gallium arsenide, thin film exposing the (110) face, ~10 Å thick, outermost As replaced by Sb; DFT (PBEsol); ionization potential (IP): 4.45 eV
ordered GaP0.4As0.6(100) slab [Imm2], thickness t = 5.9 Å; DFT (PBE); ionization potential (IP): 5.07 eV
LiF [Fm-3m], (110) surface, 4.3 Å film; r2SCAN meta-GGA; ionization potential (IP): 7.24 eV [experiment: LiF (Fm-3m): ionisation energy 12.3 eV (approximate; called work function, vacuum level to valence band top)]
GeSiN2O(100) slab [P21], thickness t = 19.2 Å; PBE+D3(BJ); ionization potential (IP): 6.74 eV